melt-quenched amorphous InGaZnO₄ (quench rate 3 K/ps), Zn atom (neighbours O at 1.98, 2.02, 2.04, 2.06 and 2.25 Å; nearest metal Ga at 2.95 Å), defect-free, quenched sample 7 by r2SCAN ΔSCF (remark: not checked against measurements; a learned potential made the glass) => Zn 2p core-level shift (CLS) from the mean Zn binding energy in the pristine film -0.01 eV